Calculated properties

| Compound | Case | Theory | Remark | Size of the quadrupole coupling C_Q of ¹¹⁵In (mean over 11 sites where that is In) [MHz] | Size of the quadrupole coupling C_Q of ¹¹⁵In (lowest of 11 sites where that is In) [MHz] | Size of the quadrupole coupling C_Q of ¹¹⁵In (highest of 11 sites where that is In) [MHz] | Scatter (1σ) of the size of the quadrupole coupling C_Q of ¹¹⁵In (over 11 sites where that is In) [MHz] | Size of the quadrupole coupling C_Q of ¹¹⁵In (mean over the 7 sites where it's bonded to 5 O) [MHz] | Size of the quadrupole coupling C_Q of ¹¹⁵In (mean over the 3 sites where it's bonded to 6 O) [MHz] |
|---|---|---|---|---|---|---|---|---|---|
| low-density non-crystalline InGaZnO4 (mass density 4.75 g/cm³) | metal atom (of those within 4 Å) whose 1s level changes most at interstitial H (charge +1) | HSE06 on r2SCAN geometries | such values missed their lab check, which had only other elements; a learned potential made the glass; some sites include a lasting rearrangement of the glass | 290 | 181 | 386 | 65 | 301 | 249 |